First-principles data

[r2SCAN on r2SCAN+rVV10 geometries] bare C54-TiSi2(001), surface Ti atom (bonded to H and 8 Si, and to C and Al of the adsorbate; 0.1 Å above the adsorbate-free surface's top heavy atom) beside intact adsorbed AlMe3, coverage 0.64 per nm² (remark: the thin slab distorts; the surface is metastable, as it has a lower form; a bond of the surface opens): Bader charge of Ti (ground state) = 1.30 e, Bader charge of Ti (with the core hole, counting its charge) = 0.91 e
[r2SCAN on r2SCAN+rVV10 geometries] anatase TiO2(001) hydroxylated to 4.7 terminal OH groups/nm², surface Ti atom (bonded to 6 O; 1.5 Å below the adsorbate-free surface's top heavy atom) beside the adsorbed product of the step O-H* + MoO2Cl2 → O-MoO2Cl* + HCl, adsorbate coverage of 0.78 per nm² (remark: the real surface's full reconstruction is left out; the product may have lower forms): Bader charge of Ti (ground state) = 2.32 e, Bader charge of Ti (with the core hole, counting its charge) = 2.11 e
[r2SCAN on r2SCAN+rVV10 geometries] clean TiN(100) surface, surface Ti atom (bonded to 5 N, and to Cl of the adsorbate; 0.1 Å below the adsorbate-free surface's top heavy atom; one of 3 alike) beside intact adsorbed SiHCl3, adsorbate coverage of 0.86 per nm² (remark: at best metastable, as a reacted form is lower): Bader charge of Ti (ground state) = 1.81 e, Bader charge of Ti (with the core hole, counting its charge) = 1.43 e, range of the initial-state Ti 2p3/2 shifts over the like atoms (highest less lowest) = 0.06 eV